| Crystal | Symmetry | System | Method | Remark | Result |
|---|---|---|---|---|---|
| CoSi2 | - | open [11-2] step on the (111) surface, fluorite structure, unreconstructed, full Si-Co-Si trilayer termination, single-layer step on vicinal (597), terrace width 13.2 Å, most stable edge in PBEsol at midpoint chemical potentials, lowest-coordinated edge atom 5-fold Si, 1 excess Si per period relative to bulk and terraces | GGA-PBEsol | the same calculation in r2SCAN+rVV10 missed its lab check | E_step per period (μ halfway between the pure-element limits) 1340 meV; step energy per unit length at chemical potentials midway between the pure-element limits 206.0 meV/Å; E_step per period (Co-rich, μ_Co = μ of pure Co) 1778 meV; E_step per period (Si-rich, μ_Si = μ of pure Si) 903 meV |
| wurtzite InN | #186 | W_In center, direction-averaged, defect charge +3, carrier-phonon scattering not included | HSE06 (partly with r2SCAN force constants) + T-matrix and Boltzmann transport | the same calculation in r2SCAN missed its lab check on dopants that give free carriers; the defect's scattering is probably a little low; from a small supercell, whose images affect the defect strongly | kL (300 K, defect conc. 1e17 cm⁻³) 132 W/(m K); κL at 300 K with 1 × 10¹⁸ defects/cm³ 127 W/(m K); κ_lat(300 K) at a defect concentration of 1×10¹⁹ cm⁻³ 102 W/(m K); lattice thermal conductivity κL (300 K, 1e20 defects/cm³) 54.1 W/(m K); phonon thermal conductivity at 300 K and a defect density of 1 × 10²¹ cm⁻³ 20.2 W/(m K) |
| magnesium and germanium co-doped zinc blende AlN, 25 at.% Mg and 25 at.% Ge on the cation sublattice | - | σ = 0, single SQS configuration, Al24Mg12Ge12N48 | GGA-PBEsol | not checked against measurements | a-axis lattice constant 4.469 Å |
| gaseous CoH(iPr-amd) | - | name: (N,N'-diisopropylacetamidinato)hydridocobalt | ωB97M-V//ωB97X-D3(BJ) | a ground state's spin is unsure; not a one-electron transition, so may not be a spectrum's first strong band | ΔE for cation relaxation from the neutral equilibrium structure -0.21 eV |
| non-crystalline In-Ga oxide of metal composition In:Ga = 1:5 | - | O atom (bonded to 4 Ga; 2.47 Å from the defect) at interstitial H (charge -1; as H on metal; nearest metals Ga at 1.7 Å, Ga at 1.8 Å, Ga at 2.7 Å, Ga at 3.2 Å and Ga at 3.2 Å) | HSE06 on r2SCAN geometries | such values missed their lab check; a learned potential made the glass; usually not the lowest form at this charge | NQCC C_Q for ¹⁷O 2.17 MHz |
| the product complex of the gas-phase ligand exchange GaF3 + SiH2I2 → GaF2I + SiH2FI | - | singlet | r2SCAN-D4//ωB97X-D3(BJ) | not checked against measurements | ΔH_298 with respect to the isolated reactants -160.8 kJ/mol |
| wurtzite ZnO, clean (10-10) surface | - | ordered monolayer of the carboxylic acid C12H24O2 (R-COOH → RCOO* + H*, R = undecyl, H* on a surface anion), surface density 4.47 molecules per nm², 3 in each cell | r2SCAN+rVV10 on rev-vdW-DF2 geometries | not checked against measurements | monolayer formation energy per molecule from the uncoated substrate and the vapor (negative values favorable) -2.93 eV |
| SiH2(CH3)2 on W(110) | - | - | rev-vdW-DF2 | - | change in zero-point energy upon adsorption -0.05 eV; Bader charge on the adsorbate (net) -0.52 e; work function change upon adsorption at one adsorbate per 1.14 nm² -0.54 eV; highest adsorbate normal-mode frequency (harmonic approximation) 3019 cm^-1 |
| reaction HCl* → Cl* + H* on Si-terminated Mo3Si(110) precovered with 11.8 N per nm² | - | 1.35 nm² of surface per periodic cell | rev-vdW-DF2 | not checked against measurements; the surface itself rearranges; the layer rearranges into a lower form than its reference; an adsorbed state may be short-lived; the layer rearranges into a higher form than its reference, and a lower one may exist; the layer has a lower arrangement that the search missed; may include a further rebuilding of the surface | energy change of the surface reaction, each species adsorbed on its own -3.00 eV |
| orthorhombic Hf0.5Zr0.5O2(100) on amorphous SiO2 | - | O atom (bonded to 1 Si at 1.60 Å and 1 Hf at 2.00 Å with an angle of 127°; 2.9 Å from the defect's centre; 1.2 Å into the amorphous SiO2 from the interface) at an O vacancy with added N (charge -1; 0.8 Å into the orthorhombic Hf0.5Zr0.5O2 from the interface) in a stack | HSE06 ΔSCF | atoms' shifts narrowly missed their lab check; one small model of the interface; the alloy is an ordered stand-in | O 1s core-level shift relative to the same atom in the defect-free structure -0.30 eV |
| surface reaction MoI4_ad → MoI3_ad + I_ad on Si-terminated MoSi2(112) (tetragonal phase) in the presence of 7.3 coadsorbed H per nm² | - | 1.24 nm² of surface per periodic cell | optB88-vdW//rev-vdW-DF2 | the same calculation in rev-vdW-DF2 missed its lab check on clean surfaces' barriers; the surface itself rearranges; the layer rearranges into a higher form than its reference, and a lower one may exist; it may split as it lands | Ea from the adsorbed reactant 0.08 eV |
| an N dangling bond (backed by three Ga) with added F near the interface of Al2O3 on GaN(0001) | - | 1.3 Å into the GaN from interface 2, the N face, (000-1), of GaN against Al2O3 | HSE | one site in one model; the site was built around H, so may be tight; a lower structure may be missing; not checked against measurements | binding energy of F relative to a free F atom (positive if bound), charge state 0 before and after binding 2.33 eV; binding energy (BE) relative to gas-phase atomic F (EF − E_VBM = 0 in GaN, positive means bound) 2.33 eV |